[DFT-r2SCAN] Zn3Cs2Te4 (Ibam, No. 72): calculated band gap = 2.15 eV
[DFT-HSE06] RbKHgGe (Ama2): calculated band gap = 0.50 eV
[DFT-HSE06] Sr3BaO4 (R-3, No. 148): calculated band gap = 4.32 eV
[DFT-r2SCAN] Pb6SiO8 (P63mc, No. 186): calculated band gap = 2.83 eV
[DFT-HSE06] TaAuAg2Te4 (P-42m, No. 111): calculated band gap = 1.70 eV
[an optimally tuned hybrid with spin-orbit coupling] ScYB2N4 (R-3m, No. 166): calculated band gap = 4.16 eV
[DFT-HSE06] In6Ba4O13 (Iba2, No. 45): calculated band gap = 1.76 eV
[r2SCAN+rVV10] BiGa2NaKSb7 (Pmn21, No. 31): calculated band gap = 0.50 eV
[DD-r2SCANH] Al2CaSi2O8 (P-3c1, No. 165): calculated band gap = 9.07 eV
[DFT-r2SCAN] Sc3S4 (R-3m, No. 166): calculated band gap = 0.00 eV
[r2SCAN+U] FeK2GeO4 (I-4, No. 82): calculated band gap = 2.24 eV
[DFT-r2SCAN] MgRhAl4 (Pmma): calculated band gap = 0.00 eV